Simulation summary

Formula	Symmetry	Case	Theory	Remark	Result
SiH$_2$Cl$_2$ on the 2×1 Si(100) surface, each dimer half OH- and half H-terminated, with the OH ends all on one side of the row	-	coverage 0.85 per nm², intact	r²SCAN+rVV10	not checked against measurements	adsorption energy (negative if bound) -0.46 eV
CH$_3$C(CH)O* dissociation to CH$_3$CCH* + O* on the NiSi(111) surface exposing both Ni and Si	-	-	RPBE//rev-vdW-DF2	not checked against measurements	Δ$_r$E for separately adsorbed species -0.68 eV
4H-SiC	P63mc	N on C's site next to interstitial F, 4H polytype, charge 0, on the C site with 4 Si at 1.89 Å, atom: Si with 1 F at 1.80 Å, 3 C at 1.89 to 1.92 Å and 1 N at 2.02 Å, 1.8 Å from the defect	r²SCAN ΔSCF	such values missed their lab check; the frozen core may make Si's shifts 10 to 20% too large	Si 2p core-level shift relative to the same site in the perfect crystal 0.93 eV; Si 2p core-level shift with respect to the site-averaged pristine bulk value 0.94 eV; initial-state term of ΔE$_B$(Si 2p) (defective minus perfect crystal, same site) 0.92 eV; final-state contribution to the Si 2p core-level shift relative to the same site in the perfect crystal 0.01 eV
one F atom replacing one O atom in amorphous In-Ga-Zn oxide (In:Ga:Zn atomic ratio 3:1:2)	-	-	HISS	a learned potential made the glass; not checked against measurements; the sites that gave a value needn't be typical	σ(ΔE$_{rxn}$) over sites for filling V_O from ½F$_2$ (q = 0 → +1, E$_F$ = E$_C$) 0.56 eV; σ(ΔE$_{rxn}$) over sites for filling V_O from ½F$_2$ (q = +2 → +1, E$_F$ = E$_C$) 0.61 eV